First-principles data

## Li2NiMn3O8 [R-3m], +1% biaxial strain in the (0001) plane
DFT-PBE results
remark: not the ground state
ε_⊥ (normal to the (0001) plane): -0.691 %

## Ag5As [R32], -0.8% biaxial strain in the (0001) plane
DFT-PBEsol results
ε_⊥ (normal to the (0001) plane): 0.873 %

## 4H-zinc sulphide, +0.75% (0001) biaxial strain
DFT-PBEsol results
ε_⊥ (normal to the (0001) plane): -0.488 %

## ordered AgTa₀.₅Nb₀.₅O₃ [R3], +1% (0001) biaxial strain
DFT-PBEsol results
ε_⊥ (normal to the (0001) plane): -1.102 %

## VNbCN [P3m1], +3% (0001) biaxial strain
DFT (r2SCAN) results
ε_⊥ (normal to the (0001) plane): -1.432 %

## ordered Ga₀.₅Al₀.₅As₀.₅Sb₀.₅ [P3m1], -1% (0001) biaxial strain
DFT (LDA) results
ε_⊥ (normal to the (0001) plane): 0.443 %

## Ru3Ni5Ge2Si2 [P3m1], +1.6% biaxial strain in the (0001) plane
DFT-PBEsol results
ε_⊥ (normal to the (0001) plane): -1.367 %

## TiSn₂S₃Se₃ [P3m1], +1.6% (0001) biaxial strain
PBE+D3(BJ) results
ε_⊥ (normal to the (0001) plane): -1.295 %

## BiSb₇Te₁₂ [R3m], -1% (0001) biaxial strain
PBE+D3(BJ) results
ε_⊥ (normal to the (0001) plane): 1.077 %

## α-chromium(III) oxide, -1% (0001) biaxial strain
DFT-PBEsol results
ε_⊥ (normal to the (0001) plane): 1.100 %

## ordered Ga₀.₅Al₀.₅N [P3m1], +3.6% (0001) biaxial strain
DFT-PBE results
ε_⊥ (normal to the (0001) plane): -1.339 %

## SnSi₅C₆ [P3m1], +2.4% (0001) biaxial strain
DFT-PBE results
ε_⊥ (normal to the (0001) plane): -0.515 %

## indium nitride, +2% (0001) biaxial strain
DFT-PBEsol results
ε_⊥ (normal to the (0001) plane): -1.645 %

## Al7P3As2Sb2 [R3m], -4.5% biaxial strain in the (0001) plane
DFT (r2SCAN) results
ε_⊥ (normal to the (0001) plane): 2.445 %

## MoSTe [R3m], -0.8% (0001) biaxial strain
r2SCAN+D3(BJ) results
ε_⊥ (normal to the (0001) plane): 0.509 %

## NbTiSe3Te [P3m1], +0.75% biaxial strain in the (0001) plane
r2SCAN+rVV10 results
ε_⊥ (normal to the (0001) plane): -0.384 %